intermetallic MgHfPtZn (F-43m), +1.5% biaxial strain in the (001) plane, other dimensions held
functional: rSCAN
D(E) averaged from about 0.2 eV below to about 0.2 eV above E_F: 0.448 states/eV per atom
Fermi velocity averaged over the Fermi surface: 4.622 10⁵ m/s

intermetallic CdYAl (P63/mmc)
functional: LDA
D(E) averaged from about 0.2 eV below to about 0.2 eV above E_F: 0.690 states/eV per atom